Computed values

Task: estimate the DFT (r2SCAN) result for La2Co2GeSi [P4mm] (remark: without LO-TO splitting).
Answer: top zone-centre optical mode 330 cm-1

Q: What does r2SCAN+rVV10 give for Sn<sub>2</sub>TaSe<sub>4</sub>Te<sub>2</sub> [No. 156]?
A: The mean atomic volume is 26.9 Å³ per atom.

Task: estimate the SG4 result for Ba<sub>2</sub>HfS<sub>2</sub>Se<sub>2</sub> [No. 139] (+1.2% equibiaxial strain in (001)).
Answer: mean atomic volume 28.2 Å³ per atom

Task: estimate the DFT-LDA result for Zr3As4 [I-43d].
Answer: DOS within ~0.4 eV of E<sub>F</sub> 0.277 states/eV per atom